Simulation summary

Neutral antisite selenium on the platinum sublattice (Se$_{Pt}$) (site 3 of 4) in TiPt$_{4}$Se$_{8}$Te$_{2}$ (space group P3m1) (45-site supercell) was studied in r2SCAN+D3(BJ), where its mean outward shift of the defect site's first shell of neighbours equals 0.142 Å and its largest shift of a host atom equals 0.147 Å.
Within r²SCAN, a neutral Sn-on-Ag antisite in AgSn2 (space group I4/mmm) (27-atom cell) is found to have a mean outward shift of the defect site's first shell of neighbours of 0.085 Å and a largest shift of a host atom of 0.325 Å.
A neutral tellurium monovacancy (V$_{Te}$) (site 2 of 4) in ordered Mg$_{0.25}$Zn$_{0.75}$S$_{0.5}$Te$_{0.5}$ (space group P3m1) (48-site supercell) was studied in r²SCAN, where its mean outward shift of the defect site's first shell of neighbours equals -0.314 Å and its largest shift of a host atom equals 0.526 Å.
A neutral Ga-on-Al antisite in Ga3AlSe2S2 (space group P3m1) (32-atom cell) was studied in r2SCAN+D3(BJ), where its mean outward shift of the defect site's first shell of neighbours equals 0.017 Å and its largest shift of a host atom equals 0.096 Å.
Within GGA-PBEsol, neutral antisite tellurium on the selenium sublattice (Te$_{Se}$) (site 4 of 4) in Pb$_{6}$SSe$_{4}$Te (space group P1) (36-site supercell) is found to have a mean outward shift of the defect site's first shell of neighbours of 0.092 Å and a largest shift of a host atom of 0.127 Å.
A neutral selenium monovacancy (V$_{Se}$) (4-fold site) in Sn$_{2}$Ge$_{5}$Se$_{3}$Te$_{4}$ (space group P1) (28-site supercell) was studied in r²SCAN, where its mean outward shift of the defect site's first shell of neighbours equals -0.421 Å and its largest shift of a host atom equals 2.155 Å.
Within r²SCAN, a neutral tantalum monovacancy (V$_{Ta}$) in TiTaAl$_{4}$ (space group I$\bar{4}$m2) (24-site supercell) is found to have a mean outward shift of the defect site's first shell of neighbours of -0.024 Å and a largest shift of a host atom of 0.065 Å.
A neutral iridium monovacancy (V$_{Ir}$) in Sr$_{2}$IrAuIn$_{4}$ (space group Amm2) (32-site supercell) was studied in r²SCAN, where its mean outward shift of the defect site's first shell of neighbours equals 0.022 Å and its largest shift of a host atom equals 0.113 Å.
A neutral Sb vacancy (site 1 of 2) in Ca8Sb5Te (space group I-4) (28-atom cell) was studied in r²SCAN, where its mean outward shift of the defect site's first shell of neighbours equals 0.126 Å and its largest shift of a host atom equals 0.185 Å.
Within r²SCAN, neutral antisite gallium on the scandium sublattice (Ga$_{Sc}$) in CaScCu$_{2}$Ga$_{2}$ (space group P$\bar{3}$m1) (36-site supercell) is found to have a mean outward shift of the defect site's first shell of neighbours of -0.042 Å and a largest shift of a host atom of 0.120 Å.
Within r²SCAN, neutral antisite aluminum on the iridium sublattice (Al$_{Ir}$) (next to 4 Al and 8 Ir) in ordered Ir$_{3}$In$_{0.5}$Al$_{0.5}$ (space group P4/mmm) (32-site supercell) is found to have a mean outward shift of the defect site's first shell of neighbours of -0.015 Å and a largest shift of a host atom of 0.093 Å.
Within r2SCAN+rVV10, a neutral tungsten monovacancy (V$_{W}$) (site 3 of 3) in ordered WSe$_{1.5}$Te$_{0.5}$ (space group P$\bar{6}$m2) (36-site supercell) is found to have a mean outward shift of the defect site's first shell of neighbours of 0.051 Å and a largest shift of a host atom of 0.087 Å.
Neutral antisite vanadium on the tellurium sublattice (site 2 of 4) in TaV$_{3}$Te$_{8}$ (space group P$\bar{6}$m2) (36-site supercell) was studied in rVV10, where its mean outward shift of the defect site's first shell of neighbours equals -0.252 Å and its largest shift of a host atom equals 0.253 Å.
Within r²SCAN, neutral antisite gallium on the phosphorus sublattice (Ga$_{P}$) (site 3 of 7) in Ga$_{4}$Al$_{4}$NP$_{7}$ (space group Cm) (32-site supercell) is found to have a mean outward shift of the defect site's first shell of neighbours of 0.093 Å and a largest shift of a host atom of 0.172 Å.
Within r²SCAN, a neutral antimony monovacancy (V$_{Sb}$) (site 3 of 3) in In$_{2}$GaAl$_{3}$Sb$_{6}$ (space group P1) (36-site supercell) is found to have a mean outward shift of the defect site's first shell of neighbours of -0.272 Å and a largest shift of a host atom of 1.151 Å.
Neutral antisite silicon on the tungsten sublattice (Si$_{W}$) in TiWSi (space group Pnma) (24-site supercell) was studied in r²SCAN, where its mean outward shift of the defect site's first shell of neighbours equals -0.019 Å and its largest shift of a host atom equals 0.092 Å.